| compound | system | method | remark | mean distance from O to 3 Al neighbours (for the defect's O, 64-site cell, one k-point) [Å] |
|---|---|---|---|---|
| zincblende AlAs | oxygen dopant on an arsenic site (O_As), defect charge +1, point group C3v | RPBE at r²SCAN's lattice | the structure may be metastable in r2SCAN | 1.944 |